KLiRhF<sub>5</sub> (space group #15) | HSE06 hybrid DFT | computed direct gap E<sub>g</sub>^dir: 3.56 eV | computed fundamental gap including spin–orbit effects: 3.51 eV
Ge11Si18P3 (space group P1) | r2SCAN meta-GGA | Ge 4s partial density of states at the Fermi level per eV per Ge atom: 0.072 | Ge 4p partial density of states at the Fermi level per eV per Ge atom: 0.11 | Si 3p partial density of states at the Fermi level per eV per Si atom: 0.13 | P 3p partial density of states at the Fermi level per eV per P atom: 0.13